Calculated properties

1. rhombohedral BaAl2O7B2 in R32, No. 155, O vacancy (V_O), 18f lattice site located at 0.03, 0.57, 0.93: r2SCAN with HSE06 band edges emission width at 300 K (electron capture at charge +2) 0.85 eV
2. monoclinic Al2GaN3 in Cc, No. 9, N vacancy (V_N), position 4a, x/a = 0.37, y/b = 0.41, z/c = 0.12: r2SCAN with HSE06 band edges emission width at 300 K (hole capture at charge 0) 0.54 eV
3. MgZn2S3 in Imm2, N on S's site, site 2b at 0 0.5 0.23: r2SCAN with HSE06 band edges emission width at 300 K (electron capture at charge 0) 0.43 eV
4. monoclinic NH4ScAs2O7 in P21/c, No. 14, Mg dopant on a Sc site (Mg_Sc): r2SCAN with HSE06 band edges (remark: further charges may be stable; The perfect crystal gains by a distortion that a defect or a carrier set off in another calculation, so it is probably unstable at 0 K, and these numbers are for the undistorted form) emission width at 300 K (electron capture at charge 0) 0.80 eV
5. monoclinic Li4SeO5 in C2/c, No. 15, Cl dopant on an O site (Cl_O), 8f lattice site located at 0.18, 0.33, 0.66: r2SCAN with HSE06 band edges emission width at 300 K (hole capture at charge 0) 0.83 eV
6. beta-TaON in P21/c, No. 14, N self-interstitial (N_i): r2SCAN with HSE06 band edges (remark: further charges may be stable) emission width at 300 K (electron capture at charge 0) 0.59 eV
7. BeSnP2 in I-42d, Pr on Sn's site: r2SCAN with HSE06 band edges (remark: further charges may be stable) emission width at 300 K (electron capture at charge 0) 0.31 eV
8. tetragonal Cd3HgTe4 in P-4m2, No. 115, antisite Te on the Cd sublattice (Te_Cd), 2f position, fractional coordinates 0.5, 0.5, 0.25: r2SCAN+rVV10 with HSE06 band edges (remark: further charges may be stable) emission width at 300 K (electron capture at charge +1) 0.35 eV